Na₂AuInCl₆ (P1, triclinic); r²SCAN+rVV10; Vzz(Au) -35.3 ×10²¹ V/m²; Au-site field-gradient asymmetry parameter 0.21; unsigned quadrupole coupling constant (QCC) of Au 467 MHz; highest zero-field quadrupole resonance frequency of the Au nuclei 235 MHz